First-principles data

Formula & Symmetry & Case & Functional & Net spin moment of the cell [μB] & Largest spin moment on one atom [μB] \\
\hline
GaMg2PN4 & Pmn2_1, orthorhombic & point defect Cu_Mg, 25% Cu substitution & r2SCAN & 1 & 0.499 \\